First-principles data

r²SCAN shifted to the HSE06 gap predicts that NaAuS [No. 68] has an onset of direct absorption at 1 per μm of 3.57 eV, a calculated onset above band gap of 0.42 eV, an onset of direct absorption at 10 per μm of 3.80 eV, a direct absorption at 589 nm of 0.00 per μm and an efficiency of an ideal solar cell 0.5 μm thick by direct absorption of 1.1 %.

r²SCAN shifted to the HSE06 gap predicts that BaSn2BrF5 [No. 129] has an onset of direct absorption at 1 per μm of 3.87 eV, a calculated onset above band gap of 0.41 eV, an onset of direct absorption at 10 per μm of 4.35 eV, a direct absorption at 589 nm of 0.00 per μm and an efficiency of an ideal solar cell 0.5 μm thick by direct absorption of 0.1 %.

r²SCAN+rVV10 shifted to the HSE06 gap predicts that C6H14N2O2Si [No. 2] has an onset of direct absorption at 1 per μm of 6.09 eV, a calculated onset above band gap of 0.16 eV, an onset of direct absorption at 10 per μm of 6.18 eV, a direct absorption at 589 nm of 0.00 per μm and an efficiency of an ideal solar cell 0.5 μm thick by direct absorption of 0.0 %.

r²SCAN shifted to the HSE06 gap gives Rb2K2V2O7 [No. 12] an onset of direct absorption at 1 per μm of 5.18 eV, a calculated onset above band gap of 0.09 eV, an onset of direct absorption at 10 per μm of 5.30 eV, a direct absorption at 589 nm of 0.00 per μm and an efficiency of an ideal solar cell 0.5 μm thick by direct absorption of 0.0 %.